| crystal | symmetry | method | remark | formation enthalpy [eV per atom] |
|---|---|---|---|---|
| ordered Ga0.8Al0.2Sb0.6As0.4 | Imm2, no. 44 | rev-vdW-DF2 | doubtful: it includes the strain energy of another functional's geometry | -0.19 |
| BaSrAgGe | R3m | HSE | - | -0.40 |
| Co2NiPt2Cu | I4/mmm | GGA-PBEsol | - | -0.07 |
| C1 Hf2 N3 Nb2 | P-3m1, no. 164 | WC | - | -1.48 |
| Bi1 F6 K1 Na1 Rb1 | F-43m, no. 216 | r²SCAN | - | -2.82 |
| As1 B3 In1 N3 | R3m, no. 160 | BEEF-vdW | - | 0.10 |
| ordered AgGaS1.5Te0.5 | C2, no. 5 | PET-OMat-S (machine-learned potential) | - | -0.44 |
| Al4 Co3 Ni1 | Im-3m, no. 229 | GGA-PBEsol | - | -0.62 |
| Co3 N1 Pt1 | Pm-3m, no. 221 | GGA-PBEsol | - | -0.08 |
| As2 Ga3 In3 P4 | P3m1, no. 156 | r²SCAN | - | -0.39 |
| Al3 Mo2 Pt1 W2 | Cmm2, no. 35 | OFR2 | doubtful: it includes the strain energy of another functional's geometry | -0.16 |
| MgScCu3Ag | R3m | r²SCAN+SOC | - | -0.17 |
| Mg2Cd2S3Se | P3m1 | r²SCAN | - | -1.21 |
| Ge1 Li2 Pb1 S2 Se1 Te1 | Cm, no. 8 | MS2 | doubtful: it includes the strain energy of another functional's geometry | -0.75 |
| Mg3HgO4 | Cmmm | SevenNet-0 (machine-learned potential) | - | -2.00 |
| ordered Mg0.5Cd0.5SiSbP | C2, no. 5 | PBEsol+D3(BJ) | - | -0.05 |